Simulation summary

Sc2Pd3Al (space group P-3m1), neutral Sc-on-Pd antisite (next to 3 Al, 6 Pd and 5 Sc), 48-atom cell, from the pure elements by r2SCAN → defect formation energy 2.14 eV
HfO₃Zn (space group R3c) by MACE-MPA-0 (machine-learned potential) (remark: doubtful) → volume 12.1 Å³/atom
CrGa₂Ti₂ (space group P4/mbm) by TM → energy of formation -0.31 eV/atom
plutonium tribromide (PuBr₃) (space group Cmcm) by r²SCAN-L → largest spin moment on one atom 5.033 μB
AuC₂Cr₄Ga (space group P6̄m2), neutral missing Cr atom (site 2 of 2), 32-atom cell by r2SCAN (remark: doubtful: the cells may be in different spin or electronic states, so their differences needn't come from the stated change) → mean outward shift of the defect site's first shell of neighbours -0.070 Å, largest shift of a host atom 0.092 Å
Ga₂PdSc₄Zn (space group R3̄m), (112̄0) surface plane, 7.0 Å film by HSE06 → work function 3.96 eV
BLiO₃Sr (space group P2₁/c), substitutional Si on the B site, 1 in 4 by MGGAC → net spin moment of the cell 1 μB, largest spin moment on one atom 0.183 μB
Ge₃NiPt₅ (space group Amm2), (010) surface plane, 17.3 Å film by WC → work function 4.96 eV
FeMn₂V₃ (space group P4/mmm) by PBEsol (remark: without LO-TO splitting) → top optical phonon 329 cm-1
TiVZn₄ (space group P4/mmm) by LDA → computed band gap 0.00 eV
Ca₃FeN₃ (space group Cmcm) by r2SCAN → largest spin moment on one atom 2.284 μB
Ba3Sr3Au4Zn4As8 (space group C2/m) by PET-MAD-S 1.6+D3(BJ) (machine-learned potential) → transverse speed of sound in a polycrystal 2.111 km/s, elastic Debye temperature 240.3 K